I8BrCl3 (P1), -0.75% biaxial strain in the (100) plane; rVV10; V/N 39 Å^3/atom
BaPbS2 (Pm), keeping the BaSnS2 lattice; PBEsol; lowest zone-centre optic mode frequency (negative when imaginary) 49.86 cm^-1
Cd5Ag (P-6m2), on the lattice of Au5Ag; vdW-DF (remark: doubtful); DOS within ~0.2 eV of E_F 0.253 states/eV per atom
InAlP2 (R3m), (11-20) biaxial strain, ε_∥ = +3%, ε_⊥ = 0; r2SCAN; mean nearest-neighbor separation 2.474 Å; minimum distance from Al to its nearest neighbors 2.411 Å; longest Al–neighbour distance in the first coordination sphere 2.502 Å
ZrSi2O6 (P-31m); evGW0@PBEsol; calculated band gap 6.4 eV
Co3InC (Pm-3m); PET-OMat-S (machine-learned potential); highest phonon frequency at q = 0 for the cell used in the calculation 666.6 cm^-1
VCuGa2 (P4/mmm); r2SCAN; V/N 13 Å^3/atom
K2LiF3 (C2/c); PBEsol+D3(BJ) (remark: doubtful); hole effective mass (harmonic mean over directions) 2.362 m_0